Computed values

DFT-r2SCAN predicts that the rhombohedral ThZr₂Fe₉(10-14) surface (R-3m, No. 166) has a work function of 3.5 eV.
DFT-r2SCAN predicts that the rhombohedral Ti₆Mo₂Ge(2-1-13) surface (R-3, No. 148) has a work function of 4.0 eV.
DFT-r2SCAN gives the hexagonal NaAu₃Sn₄(10-10) surface (P6₃mc, No. 186) a work function of 3.9 eV.
DFT-r2SCAN gives the tetragonal NbMoMn₄InSn(113) surface (P4/mmm, No. 123) a work function of 4.2 eV.
DFT-PBEsol gives the (112) surface of HfFeP (Pnma) (no spin) a work function of 4.1 eV.
DFT-r2SCAN gives the (201) surface of Ti4VNi2Cu (P4/mmm) a work function of 4.1 eV.
DFT-r2SCAN gives the orthorhombic NbMnSi(101) surface (Pnma, No. 62) a work function of 4.1 eV.
DFT-PBEsol gives the tetragonal CaCoN(104) surface (P4₂/mmc, No. 131) a work function of 2.8 eV.
DFT-r2SCAN gives the hexagonal YFe₃Si₂(21-30) surface (P6/mmm, No. 191) a work function of 3.6 eV.
DFT-PBEsol gives the tetragonal MgNi₃Pd₄(113) surface (P4/mmm, No. 123) a work function of 4.7 eV.
DFT-r2SCAN predicts that the tetragonal Mn₃Co(100) surface (P4₂/mnm, No. 136) has a work function of 4.4 eV.
DFT-r2SCAN gives the (10-14) surface of Fe5Co2 (R-3m) a work function of 4.1 eV.
DFT-r2SCAN gives the cubic MnAl₁₂(211) surface (Im-3, No. 204) a work function of 4.2 eV.
DFT-r2SCAN predicts that the tetragonal FeIr₃(213) surface (I4/mmm, No. 139) has a work function of 4.9 eV.
r²SCAN+rVV10 predicts that the monoclinic CdSnSb₂(011) surface (P2₁/c, No. 14) has a work function of 4.1 eV.
DFT-PBEsol predicts that the orthorhombic Nb₂V₁₀Au₃Hg(101) surface (Pmmm, No. 47) has a work function of 4.3 eV.
DFT-r2SCAN predicts that the orthorhombic Ti₃ZnN(010) surface (Cmcm, No. 63) has a work function of 4.0 eV.
DFT-r2SCAN gives the monoclinic Pt₅Ge(023) surface (C2/m, No. 12) a work function of 5.4 eV.
DFT-r2SCAN predicts that the tetragonal VMn₄H₅(110) surface (I4/m, No. 87) has a work function of 3.6 eV.
r²SCAN+rVV10 gives the rhombohedral Ag₂GaIO₆(10-11) surface (R-3, No. 148) a work function of 5.2 eV.
DFT-r2SCAN gives the (101) surface of FeCo2B (Pnma) a work function of 4.3 eV.
DFT-r2SCAN predicts that the monoclinic Fe₇Al(011) surface (C2/m, No. 12) has a work function of 4.7 eV.
DFT-r2SCAN gives the monoclinic FeNiSbAs(10-2) surface (P2₁/m, No. 11) a work function of 4.9 eV.
DFT-r2SCAN predicts that the orthorhombic CoSbTe(110) surface (Pmn2₁, No. 31) (no spin) has a work function of 4.7 eV.
DFT-r2SCAN gives the (110) surface of Ti2VGa (F-43m) a work function of 4.1 eV.
DFT-r2SCAN gives the tetragonal CoPd₅Si₂(110) surface (P-4, No. 81) a work function of 5.0 eV.
DFT-r2SCAN gives the (210) surface of VNiSi (Pnma) a work function of 4.8 eV.
r²SCAN+rVV10 predicts that the trigonal CsRb₂I₂(01-11) surface (P-3m1, No. 164) has a work function of 1.9 eV.
DFT-r2SCAN predicts that the tetragonal Nb₄BeSi(102) surface (P4/mcc, No. 124) has a work function of 4.1 eV.
DFT-r2SCAN gives the hexagonal AlNb₂N₃(10-10) surface (P6₃/mmc, No. 194) a work function of 3.7 eV.
DFT-r2SCAN predicts that the (0001) surface of Zr2Re3Zn (R-3m) has a work function of 3.6 eV.
r²SCAN+rVV10 gives the trigonal Th₂PaAuAs₂(01-12) surface (P-3m1, No. 164) a work function of 3.4 eV.